Calculated properties

ScMg$_5$Pd$_6$ intermetallic (P2/m) by r²SCAN -> B$_0$ 105 GPa
FeNbTe$_3$ (iron niobium telluride) (P2$_1$/m), (100) surface plane by RPBE -> RPBE adsorption energy of H 0.485 eV